triclinic Al4Se3SH4 in P1, #1
functional: optB88-vdW
remark: doubtful: the cell and its end members may not have kept one structure
mixing energy relative to AlSeH and AlSH in the P1 structure: 4.087 meV/atom